Simulation summary

ωB97X-D3(BJ) predicts that gaseous ZrHCl3⁻ (doublet, anion of: trichlorohydridozirconium) has a θ_max(Cl–Zr–H) of 123 deg.